* tetragonal Nb3B2(100)/rhombohedral BaNiF6(11-20): r²SCAN+rVV10 with HSE06 band edges (remark: this method failed a lab check: a barrier's change between two metals on one substrate) electron barrier 0.48 eV, hole barrier 3.50 eV
* HfS2 on SbI3: r²SCAN+rVV10 with HSE06 band edges electron barrier from the lower sheet into the upper -0.823 eV